[r²SCAN] Au3Cu8 (space group C2/m), point defect V_Cu× (site 3 of 4), supercell size: 33 atoms: average outward breathing displacement of the defect's nearest neighbours = -0.013 Å, maximum change in position of a host atom = 0.093 Å
[HSE06+D3(BJ)] HfTiSSe3 (space group Pm): computed E_gap = 0.52 eV
[PBEsol] Sr3Ca4(101) surface (space group I4/mmm), 9.0 Å thick: specific surface energy = 0.48 J m⁻²
[mBEEF] elpasolite Cs2NaUCl6: computed maximum bandgap in the neighbourhood of the Fermi energy = 3.788 eV, computed ε(lowest unoccupied) − ε(highest occupied) = 1.688 eV
[r²SCAN] Mn4AuSiC2 (space group P-6m2), point defect Si_Mn× (site 1 of 2), 32-site supercell, all Δμ = 0 relative to the elemental phases: defect formation energy = 2.62 eV
[r²SCAN] TaFe2Al (space group P4/mmm), point defect Si_Al, substituted fraction x = 1/8: ΔE_sub = 0.20 eV
[HSE06] Ba6Mo3WO18 (space group R3): energy of mixing ΔE_mix (reference states: Ba3W2O9 and Ba3Mo2O9, both in space group R-3c) = -0.651 meV/atom
[HSE06] Pb2CdSeTe2 (space group P3m1), neutral O interstitial, 24-atom cell: computed maximum bandgap in the neighbourhood of the Fermi energy = 0.940 eV, computed ε(lowest unoccupied) − ε(highest occupied) = 0.940 eV
[PBEsol] LaSc2Rh9 (space group C2/m): density of states within about 0.4 eV of the Fermi energy = 1.031 states/eV per atom
[SevenNet-l3i5 (machine-learned potential)] Ta4FeP (space group P4/mcc), point defect Fe_Ta×, 24-site supercell, all Δμ = 0 relative to the elemental phases: defect formation energy = 0.40 eV
[LDA] DyAu2Al2 (space group P4/nmm): net spin moment = 0.93 μB/atom
[HSEsol] YRhAl4Ge2 (space group R-3m), (11-20) surface, 10.2 Å film (remark: doubtful): density of states within about 0.2 eV of the Fermi energy = 0.261 states/eV per atom
[PBEsol] AlGaSiO5 (space group Cmc2_1) (remark: doubtful: two programs disagree under PBEsol): hole conductivity effective mass (directional harmonic mean) = 1.823 m_0
[r2SCAN+D3(BJ)-ATM+SOC] LaRhAgGa2(100) surface (space group P4/nmm), 8.6 Å thick: WF = 3.84 eV
[MS-PBEl] Mn2Cr3AlSe8 (space group R-3m) (remark: doubtful: it includes the strain energy of another functional's geometry): formation enthalpy = -0.74 eV per atom
[r2SCAN+rVV10+SOC] BaPt4Al6 (space group P-6m2), neutral Al vacancy (12-fold site), 33-atom cell: density of states within about 0.4 eV of the Fermi energy = 0.370 states/eV per atom